* vacancy-ordered double perovskite Cs2SnCl6 [Fm-3m], at 300 K: r2SCAN+rVV10 lattice component of thermal conductivity (κl) 0.73 W m-1 K-1, lattice thermal conductivity κ_pure of isotopically pure material 0.74 W m-1 K-1, κph with boundary scattering for 100 nm grains 0.63 W m-1 K-1, phononic thermal diffusivity 0.56 mm²/s, volumetric heat capacity at constant volume 1.30 MJ/(m³ K), heat-capacity-weighted mean anharmonic linewidth relative to frequency (%) 5.0
* CuZn2AlSe4 [I-42m], electrons in the conduction band: r2SCAN+SOC peak thermoelectric power factor per relaxation time at 300 K 1.5 ×10¹⁰ W/(m K² s), peak thermoelectric power factor per relaxation time at 600 K 4.1 ×10¹⁰ W/(m K² s), peak thermoelectric power factor per relaxation time at 900 K 7.3 ×10¹⁰ W/(m K² s)